Bi1 O3 Sr1 [P2_1/c] by MS1 => calculated minimum direct band gap 1.457 eV
As1 Ga1 In2 P2 [Cm] by GGA-PBEsol => Voigt–Reuss–Hill shear modulus 35.15 GPa, Young's modulus (Voigt–Reuss–Hill average) 89.83 GPa, ν_VRH 0.278, Vickers hardness (empirical model) 5.308 GPa, isotropic aggregate V_P 4.801 km s⁻¹
NaGeBiTe3 [P3m1], +1% uniaxial strain along [0001] by DD-r2SCANH => calculated bandgap energy 1.38 eV
Ta3Os [Pm-3n], +0.75% uniaxial strain along [110] by r²SCAN => electronic density of states near the Fermi level (within about 0.2 eV) 0.562 states/eV per atom, strain energy 0.799 meV atom⁻¹, uniaxial stress (tension positive) 1.991 GPa